Calculations on Y₃TiO (Pm-3m, no. 221) with DFT-r2SCAN yield a V/N of 22.5 Å3/atom.
With DFT-r2SCAN, we obtain for InGa₄P₅ (R3m, no. 160) (uniaxial strain ε = +2% along [0001]) an average strain perpendicular to the loading direction of -0.362 %.
With DFT (LDA), we obtain for SnHgS₂ (P3m1, no. 156) (uniaxial strain ε = +1% along [11-20]) a computed bandgap energy of 0.27 eV.
With r2SCAN-L, we obtain for Hf2InC (R3m) (remark: doubtful: it includes the strain energy of another functional's geometry) a formation energy from the elements of -0.76 eV/atom.